First-principles data

bare RuAl(110), surface Ru atom (bonded to 6 Al and 4 Ru, and to Cl of the adsorbate; 0.2 Å above the adsorbate-free surface's top heavy atom; one of 4 alike) beside intact adsorbed HfCl4, coverage 1.00 per nm²; RPBE ΔSCF on r2SCAN+rVV10 geometries (remark: its lab check passed, but had no case like this; at best metastable, as a reacted form is lower); Ru 3d5/2 chemical shift referenced to the substrate's own Ru 3d5/2 line 0.18 eV
peroxide defect formed by hole self-trapping (charge state +2) in a-In₂O₃, on atoms within a few Å of an O site at the top of the valence band, originally bonded to In at 2.14 Å, In at 2.21 Å, In at 2.31 Å, In at 2.31 Å, Fermi level at the conduction band minimum, against the perfect film; DD-PBE0 (remark: a learned potential made the glass; not checked against measurements, and a related check on crystals missed; one site in one model); formation energy in charge state +2 2.64 eV
electron-induced loss of a singly charged chlorine cation from gas-phase SbClBr leaving neutral SbBr and 2 free electrons; CCSD(T)//ωB97X-D3(BJ) (remark: not checked against measurements); reaction threshold energy from thermochemistry at 0 K 16.01 eV
an extra V atom in amorphous SiO2, charge +1, Fermi level at mid-gap, mean over cells' lowest sites; HSE06 on r2SCAN geometries (remark: not checked against measurements; a learned potential made the glass); solution energy with a gas-phase V atom as reference -2.70 eV
am-InGaZnO₄, In atom (neighbours O at 2.05, 2.09, 2.24 and 2.34 Å; H at 1.75 Å; nearest metal In at 3.17 Å; 1.75 Å from the defect) at an O vacancy holding two H (charge 0; as two H on metals; the missing O was bonded to 2 In and 1 Zn; nearest metals In at 2.0 Å, In at 2.4 Å, Zn at 3.2 Å, Ga at 3.3 Å and Ga at 3.6 Å); r2SCAN (remark: not checked against measurements; a learned potential made the glass; with the core hole its sign may differ); initial-state In 1s core-level shift (CLS) from the mean In binding energy in the defect-free film 0.34 eV; initial-state ΔBE(In 1s) vs. the same atom without the defect 0.47 eV
CuAu-I GaAlAs₂, P substituting for Al (P_Al), ordered alloy; HSE06 (remark: a charge may not be stable); double donor level (+2/+1) above E_v 0.86 eV; double donor level (+2/+1) below E_c 0.99 eV; donor level (+1/0) above E_v 1.07 eV; donor level (+1/0) below E_c 0.77 eV
W at the Rh/β-Si₃N₄ coincidence phase boundary, (111) plane of Rh against (0001) plane of β-Si₃N₄, areal solute density 1/1.56 nm⁻², commensurate 25:3 surface cells, θ = 30°, ε(Si₃N₄) = 2%, 2%; RPBE (remark: not checked against measurements; an idealized interface, with no sites tried inside the Si3N4); energy change on moving the solute from a substitutional site in bulk Rh to the most stable segregation site -0.23 eV
Al,Ce-codoped m-ZrO₂ (P21/c), 6.25% Al and 3.12% Ce per cation site, compensating V_O on 1.56% of O sites, fully relaxed, single Zr₂₉Al₂CeO₆₃ SQS; LDA; mean strain-clamped static permittivity, electronic plus ionic 20.1; lowest principal clamped static permittivity ε^S 17.1; middle principal static relative permittivity at fixed strain 21.2; largest principal low-frequency dielectric constant, clamped (fixed strain) 21.9
amorphous In-Ga-Zn oxide (In:Ga:Zn = 10:1:1), In atom (bonded to 5 O; 2.59 Å from the defect) at interstitial H (charge -1; as a hydroxyl; nearest metals In at 2.6 Å, In at 2.6 Å, In at 2.6 Å, In at 2.7 Å and In at 3.4 Å); r2SCAN (remark: such values missed their lab check, which had only other elements; a learned potential made the glass; it may ionize in a larger cell; metals trap two of the electrons, and in HSE06 such forms are almost never as stable as charge +1); ¹¹⁵In NQCC (C_Q) 217 MHz; EFG tensor asymmetry 0.37
N on S's site beside a vacancy of S across the layer in free-standing monolayer 2H-MoS2; HSE06 (remark: not checked against measurements); E_f(q=0), references N₂ gas and α-S 4.18 eV
single W atom on unsupported 1H-phase WSe₂ monolayer with one substitutional O at an upper-face Se site, at the saddle point for penetration through the sheet; r2SCAN+rVV10 (remark: the top is a crossing of two electronic states); deformation energy of the sheet 0.79 eV
MoOCl₄ adsorbate on a tetragonal MoSi₂(112) slab with Si termination and a pre-existing O adlayer of 12.1 atoms nm⁻², supercell area of 1.24 nm²; rev-vdW-DF2 (remark: the surface itself rearranges; an adsorbed state may be short-lived; it may split as it lands; the layer has a lower arrangement that the search missed; may include a further rebuilding of the surface); net Bader charge of the adsorbate -1.11 e; work-function difference between the surface with and without the adsorbate 0.12 eV; largest harmonic frequency of the adsorbed species 775 cm-1
rhombohedral Sb₂Te₃, P at an interstitial site (Pᵢ), dopant-favourable growth limit, μ_P − μ_P(elemental) = 0 eV; r2SCAN+rVV10 with HSE06 band edges (remark: an unsure finite-size correction; a lower state may be missing; not checked against measurements); defect formation energy of the +1 charge state for E_F at the valence band edge 1.99 eV; defect formation energy of the -1 charge state for E_F at the valence band edge 1.96 eV; defect formation energy of the -3 charge state for E_F at the valence band edge 3.22 eV; formation energy (E_F = E_g/2) 1.75 eV
reaction Ir(Me-amd)* → Ir(CH3NC(CH2)NCH3)* + H* on Si-terminated IrSi(011) (axes b < a < c), Me-amd: N,N'-dimethylacetamidinate; harmonic transition-state theory on optB88-vdW//rev-vdW-DF2 (remark: the same calculation in rev-vdW-DF2 missed its lab check on barriers); log10(k_f/s⁻¹) at 200 °C 0.7; log10(k_f/s⁻¹) at 300 °C 2.7; log10(k_f/s⁻¹) at 400 °C 4.2; common logarithm of the rate constant of the back reaction in s⁻¹ per site, at 300 °C and unit coverages 4.8
TiSi (Pnma), Ni substituting for Ti (Ni_Ti); RPBE + defect scattering theory (remark: not checked against measurements; only the initial slope, as a whole at.% may add far less); direction-averaged residual resistivity per atomic percent in the dilute limit 157 μΩ cm per at.%
solid C4H16B2N2 (SMILES C[N+]1(C)[BH2-][N+](C)(C)[BH2-]1), crystalline molecular solid, P1̄ symmetry, primitive-cell Z = 1; r2SCAN+rVV10//rev-vdW-DF2 (remark: the same calculation in rev-vdW-DF2 missed its lab check on differences between like compounds; melting and decomposition are ignored); log10 of the vapor pressure in Pa at -25 °C -0.1; log10 of the vapor pressure in Pa at 25 °C 2.4; log10 of the vapor pressure in Pa at 75 °C 4.1; temperature at which the vapour pressure of the solid reaches 1 Torr 292 K
gas-phase protolysis Ru(C2H5)Cp(CO)2 + HCOOH → Ru(HCOO)Cp(CO)2 + C2H6; PBE0-D3(BJ) on a saddle from the learned potential OrbMol-v2 (remark: not checked against measurements; DFT didn't confirm this saddle); electronic energy of the transition structure in step 2 of the 2-step singlet mechanism referenced to the isolated reactants 114.5 kJ/mol
the reaction AlCl2I* → AlCl2* + I* on Al/Sc-terminated Al3Sc(111); optB88-vdW//rev-vdW-DF2 (remark: this method puts whole depositions too far uphill); reaction energy with each species adsorbed separately -0.13 eV
Si (Fd3̄m), pure shear stress on the (001) plane in the [100] direction; PBEsol (remark: past the first instability in r2SCAN); shear component of the Cauchy stress at an imposed shear strain of 24.5% 10.9 GPa; shear component of the Cauchy stress at an imposed shear strain of 28% 9.57 GPa
amorphous organosilicate dielectric (SiCOH) averaging 0.67 methyl groups per silicon atom (simulated as Si₂₇C₁₈O₄₅H₅₄), reaction Si-O + HF → Si-F + H-O of one molecule with one Si-O bond, scissile bond 1.64 Å, one site picked for low product energy, Si reaction center bound to 3 O and 1 C, departing O bound to 2 Si at 134° from the scissile bond; transition-state theory on r2SCAN+rVV10 (remark: not checked against measurements; the glass is a bond-switching model; no tunnelling or back reaction); common logarithm of the preexponential factor A in s⁻¹ (T = 900 °C, zero-point contribution included) 12.2
unsupported 4-cation-layer HfO₂ (100) slab cleaved from the antipolar Pbca phase, clean slab, indexed to a 10.0 × 5.2 × 5.0 Å bulk cell; LDA on r2SCAN+rVV10 geometries (remark: not checked against measurements); parent-crystal ΔE vs. bulk monoclinic (P21/c) 28.9 meV per cation
wurtzite GaN alloyed with Sc at 58.3% of the cation sites, zero stress, one Sc₂₈Ga₂₀N₄₈ special quasirandom structure (SQS), single-domain; LDA (remark: the same calculation in r2SCAN+rVV10 missed its lab check; uncertain, as one strain is very soft); d33 116.1 pm/V; d31 -36.9 pm/V; d15 -1.0 pm/V
bare, unpassivated (101) surface of the anatase polymorph of TiO₂, surface Ti atom (bonded to 5 O, and to Cl of the adsorbate; 0.4 Å below the adsorbate-free surface's top heavy atom) beside reacted SiMe3Cl (split into C3H9Si (on O) and Cl (on Ti)), surface coverage 0.86 nm⁻²; r2SCAN ΔSCF on r2SCAN+rVV10 geometries (remark: its lab check passed, but had no case like this; other products may be lower; less sure for a transition metal in a compound); Ti 2p3/2 chemical shift referenced to the substrate's own Ti 2p3/2 line -0.07 eV; initial-state term of ΔE_B(Ti 2p3/2) relative to the substrate line -0.17 eV; Ti 2p3/2 core-level shift from the substrate line (final-state part only) 0.10 eV
the reaction IrHF5* → IrF5* + H* on Ir(111); optB88-vdW//rev-vdW-DF2 (remark: the same calculation in rev-vdW-DF2 missed its lab check); activation barrier relative to the adsorbed reactant 0.11 eV